DFT results

Crystal, Symmetry, Case, Theory, Remark, Calculated band gap [eV]
La3LuCo4Sn2, Amm2, at 3 GPa, PBEsol, -, 0.00
Cs1 In1 Se2 Zn1, #67, -, PBEsol, doubtful: the gap is so narrow that the bands may be crossed or inverted, 0.09
Cd3 Mn1 Te4, #160, FM spin arrangement, HSE06, -, 1.51
F6 Re1 Sn1, #148, in the PbReF6 lattice, r2SCAN, -, 2.32
C12H11Cl3CoN6, #2, under 1 GPa pressure, LDA, -, 0.65
Ge1 N1 Ti2, #194, -, v2-sregTM, -, 0.00
Cs2InF5, P4/mmm, -, PBEsol+SOC, -, 5.04
Co3 Ga1 Mn2, #65, -, PBEsol, -, 0.00
Co1 Hf6 S2, #189, -, r2SCAN+rVV10, -, 0.00
C6H8N2, P21/c, at 6 GPa, DSH, -, 5.04
Cd1 Hf1, #129, -, HSE06, -, 0.00
CaAg6Sn2, P4/mmm, -, HSE06, -, 0.00
C10H22MgN4O16P4, P-1, -, r2SCANh, -, 5.47
Al5 N3 O3, #25, -, HSE06, -, 5.04
Mg2 P4 Sr3, #12, -1% biaxial strain parallel to (100), r2SCAN0, doubtful, 1.33
dolomite (CaMgC2O6), -, uniaxially strained by +1.6% along [11-20], GW (G₀W₀@r2SCAN), -, 8.68